Crystal; Space group; Method; Result
ZrSe2; P63mc; r²SCAN+rVV10; "rms displacement at 298 K (Zr, c) 0.120 Å; rms displacement at 298 K (Zr, perpendicular to c) 0.083 Å; rms displacement at 298 K (Se, c) 0.089 Å; rms displacement at 298 K (Se, perpendicular to c) 0.086 Å"
Cu3TaTe3Se; R3m; r²SCAN+rVV10; "rms displacement at 298 K (Cu, c) 0.120 Å; rms displacement at 298 K (Cu, perpendicular to c) 0.115 Å; rms displacement at 298 K (Ta, c) 0.086 Å; rms displacement at 298 K (Ta, perpendicular to c) 0.082 Å; rms displacement at 298 K (Te, c) 0.107 Å; rms displacement at 298 K (Te, perpendicular to c) 0.098 Å"
CaTiTeO6; P312; r2SCAN meta-GGA; "rms displacement at 298 K (Ca, c) 0.078 Å; rms displacement at 298 K (Ca, perpendicular to c) 0.092 Å; rms displacement at 298 K (Ti, c) 0.101 Å; rms displacement at 298 K (Ti, perpendicular to c) 0.067 Å; rms displacement at 298 K (Te, c) 0.074 Å; rms displacement at 298 K (Te, perpendicular to c) 0.062 Å"
Sr2SmSbO6; P21/c; r2SCAN meta-GGA; "rms displacement at 298 K (Sr, a) 0.086 Å; rms displacement at 298 K (Sr, b) 0.087 Å; rms displacement at 298 K (Sr, c) 0.087 Å; rms displacement at 298 K (Sm, a) 0.064 Å; rms displacement at 298 K (Sm, b) 0.063 Å; rms displacement at 298 K (Sm, c) 0.065 Å"
CuAuGa4; P4/mmm; r2SCAN meta-GGA; "rms displacement at 298 K (Cu, c) 0.112 Å; rms displacement at 298 K (Cu, perpendicular to c) 0.100 Å; rms displacement at 298 K (Au, c) 0.098 Å; rms displacement at 298 K (Au, perpendicular to c) 0.114 Å; rms displacement at 298 K (Ga, c) 0.106 Å; rms displacement at 298 K (Ga, perpendicular to c) 0.106 Å"
Mg2ZnN2; C2/m; r2SCAN meta-GGA; "rms displacement at 298 K (N, a) 0.083 Å; rms displacement at 298 K (N, b) 0.076 Å; rms displacement at 298 K (N, c) 0.080 Å"
Ba2ZnBiAs; P21/m; r²SCAN+rVV10; "rms displacement at 298 K (Ba, a) 0.142 Å; rms displacement at 298 K (Ba, b) 0.110 Å; rms displacement at 298 K (Ba, c) 0.117 Å; rms displacement at 298 K (Zn, a) 0.121 Å; rms displacement at 298 K (Zn, b) 0.128 Å; rms displacement at 298 K (Zn, c) 0.134 Å"
BaMg3TiN4; Cm; r2SCAN meta-GGA; "rms displacement at 298 K (Ba, a) 0.084 Å; rms displacement at 298 K (Ba, b) 0.082 Å; rms displacement at 298 K (Ba, c) 0.084 Å; rms displacement at 298 K (Mg, a) 0.075 Å; rms displacement at 298 K (Mg, b) 0.070 Å; rms displacement at 298 K (Mg, c) 0.076 Å"
MgGeB2O6; C2/c; r2SCAN meta-GGA; "rms displacement at 298 K (B, a) 0.058 Å; rms displacement at 298 K (B, b) 0.061 Å; rms displacement at 298 K (B, c) 0.067 Å; rms displacement at 298 K (O, a) 0.064 Å; rms displacement at 298 K (O, b) 0.066 Å; rms displacement at 298 K (O, c) 0.063 Å"
Ba2PdH4; Pnma; r2SCAN meta-GGA; "rms displacement at 298 K (H, a) 0.195 Å; rms displacement at 298 K (H, b) 0.186 Å; rms displacement at 298 K (H, c) 0.203 Å"
K3BP2; C2/c; r²SCAN+rVV10; "rms displacement at 298 K (K, a) 0.185 Å; rms displacement at 298 K (K, b) 0.162 Å; rms displacement at 298 K (K, c) 0.168 Å; rms displacement at 298 K (B, a) 0.133 Å; rms displacement at 298 K (B, b) 0.132 Å; rms displacement at 298 K (B, c) 0.129 Å"
HgIn4Te3; P2/c; r²SCAN+rVV10; "rms displacement at 298 K (Te, a) 0.131 Å; rms displacement at 298 K (Te, b) 0.130 Å; rms displacement at 298 K (Te, c) 0.127 Å"
La5InS8; I-4; r2SCAN meta-GGA; "rms displacement at 298 K (La, c) 0.088 Å; rms displacement at 298 K (La, perpendicular to c) 0.095 Å; rms displacement at 298 K (In, c) 0.141 Å; rms displacement at 298 K (In, perpendicular to c) 0.131 Å; rms displacement at 298 K (S, c) 0.093 Å; rms displacement at 298 K (S, perpendicular to c) 0.103 Å"
BaZnOTe; P6_3mc; r²SCAN+rVV10; "rms displacement at 298 K (Ba, c) 0.103 Å; rms displacement at 298 K (Ba, perpendicular to c) 0.098 Å; rms displacement at 298 K (Zn, c) 0.104 Å; rms displacement at 298 K (Zn, perpendicular to c) 0.118 Å; rms displacement at 298 K (O, c) 0.103 Å; rms displacement at 298 K (O, perpendicular to c) 0.111 Å"
Ba2HgS3; Pnma; r²SCAN+rVV10; "rms displacement at 298 K (Ba, a) 0.105 Å; rms displacement at 298 K (Ba, b) 0.097 Å; rms displacement at 298 K (Ba, c) 0.106 Å; rms displacement at 298 K (Hg, a) 0.113 Å; rms displacement at 298 K (Hg, b) 0.119 Å; rms displacement at 298 K (Hg, c) 0.117 Å"
Ti2Pd2InSb; I-42d; r2SCAN meta-GGA; "rms displacement at 298 K (Ti, c) 0.075 Å; rms displacement at 298 K (Ti, perpendicular to c) 0.075 Å; rms displacement at 298 K (Pd, c) 0.076 Å; rms displacement at 298 K (Pd, perpendicular to c) 0.076 Å; rms displacement at 298 K (In, c) 0.077 Å; rms displacement at 298 K (In, perpendicular to c) 0.078 Å"
SrGeTeO6; P312; r2SCAN meta-GGA; "rms displacement at 298 K (Sr, c) 0.073 Å; rms displacement at 298 K (Sr, perpendicular to c) 0.091 Å; rms displacement at 298 K (Ge, c) 0.079 Å; rms displacement at 298 K (Ge, perpendicular to c) 0.061 Å; rms displacement at 298 K (Te, c) 0.073 Å; rms displacement at 298 K (Te, perpendicular to c) 0.057 Å"